Calculated properties

Task: estimate the DFT-PBEsol result for Pt lattice-matched in-plane to an Au(100) substrate (remark: the same calculation in r2SCAN+rVV10 missed its lab check on wetting; the program warned about an electronic state).
Answer: energy released per atom on forming the first monolayer from free gas-phase atoms (positive if exothermic) 5.66 eV

Task: estimate the r2SCAN+rVV10 result for a C atom (in C8H18MoN2; bonded to 3 H and C; one of 6 alike) of the adsorbed product of the step O-H* + O-Mo(NtBu)2(NMe2)* → (O)2Mo(NtBu)2* + HNMe2 (earlier: Mo(NtBu)2(NMe2)2 binds at O-H and loses NMe2 as HNMe2) on amorphous SiO2 with 4.1 OH per nm² (coverage 0.69 per nm²) (remark: one small patch, and a learned potential made the glass; the surface is metastable, as it has a lower form; the product may have lower forms).
Answer: C-H bond distance 1.09 Å, carbon–carbon bond length 1.53 Å and height relative to the topmost heavy atom of the surface before adsorption 0.9 Å

Q: What does ωB97M-V/C-PCM//B3LYP-D4 give for the oxidation of a model Si(100) site by H2O2 in water (Si-Si bond of Si(OH)F-Si, edge of a Si10 cage with H caps) (3 further explicit waters, etchant at 1 mol/L, multistep oxidation) (remark: this method missed its lab check)?
A: The reactant-complex free energy at 25 °C, referenced to the free reactants is 28.8 kJ/mol, the Gibbs free energy of the intermediate (adduct) relative to the separated reactants at 25 °C is 53.0 kJ/mol, the ΔG(25 °C) for separated reactants → TS2 (Si–Si and O–O cleavage with Si–O formation and H transfer) is 76.9 kJ/mol and the G_rel of the product complex (25 °C, reference: infinitely separated reactants) is -507.1 kJ/mol.

Q: What does r2SCAN+rVV10 on rev-vdW-DF2 geometries give for an ordered monolayer of the carboxylic acid C5H10O2 (R-COOH → RCOO* + H*, R = butyl, H* on a surface anion) on TiO2(101) (anatase, clean surface) (3.45 molecules per nm², 2 per cell) (remark: this kind of calculation missed its lab check; such changes were mostly too negative)?
A: The WF shift vs. uncoated substrate (flat-band vacuum-level step) is -1.23 eV.

Q: What does LAK give for HfRuP (No. 189) (r2SCAN structure)?
A: The ρ₀λ product along a (constant mean free path approximation) is 32.6 ×10⁻¹⁶ Ω m², the c-axis ρ₀λ figure of merit in the constant-mean-free-path approximation is 8.07 ×10⁻¹⁶ Ω m² and the resistivity times electron mean free path (same λ for all states, from the directional mean of the conductivity) is 16.2 ×10⁻¹⁶ Ω m².

Q: What does RPBE give for the Al adatom on Al/Ru-terminated Os2Al3-type Ru2Al3(112) (ideal cut, lowest-energy termination) (remark: not checked against measurements; this ideal face wouldn't be stable in equilibrium; uses lower magnetic states in which it wasn't relaxed)?
A: The E_f^eff at 300 °C (relative to stoichiometric bulk) is 0.03 eV.

Q: What does r2SCAN-D4/SMD//B3LYP-D4 give for the aqueous oxidation of the Si-As bond of SiH2(OH)-AsH2 (a cluster model of arsenic-doped silicon) by peracetic acid (3 further explicit waters, etchant at 1 mol/L, multistep oxidation) (remark: this method missed its lab check)?
A: The G_rel of the product complex (25 °C, reference: infinitely separated reactants) is -362.4 kJ/mol.

Task: estimate the CCSD(T)//ωB97X-D3(BJ) result for H atom elimination from CHBr upon gas-phase electron capture to leave the CBr⁻ anion (remark: not checked against measurements; a ground state's spin is unsure; spin-contaminated).
Answer: thermochemical threshold E_th(0 K) 1.92 eV

Q: What does RPBE-D3//r2SCAN+rVV10 give for O3 adsorbed on the fluorinated m-HfO2(-111) surface with a surface F density of 18.3 nm⁻² (coverage 0.76 per nm², intact) (remark: not checked against measurements; the surface is metastable, as it has a lower form)?
A: The E_slab+ads − E_slab − E_ads,free is -0.03 eV.

Task: estimate the PBEsol ΔSCF on r2SCAN+rVV10 geometries result for a Co atom (bonded to 7 C, and to 2 Al of the surface) of intact adsorbed CoCp(CO)2 on bare RuAl (110) substrate (coverage 1.00 per nm²) (remark: its lab check passed, but had no case like this; its calibration, in a metal, may not carry over; less sure for a transition metal in a compound).
Answer: BE(Co 2p3/2) relative to the Fermi edge with single-line experimental calibration 779.06 eV

Q: What does rev-vdW-DF2 give for CH3OH/MoSi2(10-11) (hexagonal phase, Si termination) (remark: this method missed its lab check on binding energies)?
A: The harmonic-oscillator adsorption free energy at 10 Pa, 200 °C is 0.59 eV, the harmonic-oscillator adsorption free energy at 10 Pa, 300 °C is 0.83 eV and the harmonic-oscillator adsorption free energy at 10 Pa, 400 °C is 1.07 eV.

Q: What does r2SCAN+rVV10 give for the reaction Si3H8(g) + H* → Si2H5* + SiH4(g) (exchange with a surface group; the molecule's Si atom gives one of its own H atoms to the leaving group, and takes the surface's) at a surface Si atom that is rebonded to a step on Si(001)-(2×1)-H surface with SB steps (rebonded) (4.73 nm² cell)?
A: The TS distance between the two Si atoms that become bonded is 3.41 Å, the TS bond distance Si-H, shorter of the two bonds formed in the reaction is 1.61 Å, the distance between Si and H at the transition state, the longer of two bonds the reaction forms is 2.21 Å, the d(Si–Si) at the TS (bond cleaved) is 2.78 Å, the R(Si-H) in the transition-state geometry, shorter of the two bonds broken is 1.52 Å and the TS bond length of the longer of the two Si–H bonds that are cleaved is 1.68 Å.

Q: What does ωB97M-V//ωB97X-D3(BJ) give for dissociative electron ionisation of isolated SnH2(CF3) (products: SnH2, CF3⁺, 2 e⁻) (remark: not checked against measurements)?
A: The thermochemical threshold E_th(0 K) is 10.63 eV.

Task: estimate the r2SCAN molecular dynamics result for a recoiling S atom in MoS2 (2H polytype, bonded to 3 Mo, 150-atom cell at 0 K, at r2SCAN+rVV10's lattice, kicked about 3° off [000-1], 128° from pointing at a bonded neighbour, on a line that passes 0.2 Å from the Mo atom 4.7 Å ahead).
Answer: maximum kinetic energy of any atom other than the PKA at a recoil energy of 17.2 eV 2.4 eV, maximum kinetic energy of any atom other than the PKA at a recoil energy of 20.6 eV 4.1 eV and maximum kinetic energy of any atom other than the PKA at a recoil energy of 24.8 eV 6.5 eV

Q: What does r2SCAN-D4//ωB97X-D3(BJ) give for the reaction SbCl2(g) + e⁻ → SbCl(g) + Cl⁻(g) (remark: not checked against measurements)?
A: The thermochemical threshold E_th(0 K) is -0.30 eV.

Task: estimate the harmonic transition-state theory on rev-vdW-DF2 result for CH2C(O)O* + O* -> CHC(O)O* + OH* on Ru (10-15) (remark: this method missed its lab check on barriers).
Answer: log10 of the forward rate coefficient in s⁻¹ per surface site at 200 °C, for unit coverages of the reactants -1.3, log10 of the forward rate coefficient in s⁻¹ per surface site at 300 °C, for unit coverages of the reactants 1.2, log10 of the forward rate coefficient in s⁻¹ per surface site at 400 °C, for unit coverages of the reactants 3.0 and base-10 logarithm of the per-site reverse rate constant in s⁻¹ at 300 °C and unit coverages 3.7